Computed values

When monoclinic Cs8Cd7In8ReF48 (Cm, No. 8) is calculated with DFT (r2SCAN), the formation energy from the elements is -2.72 eV/atom.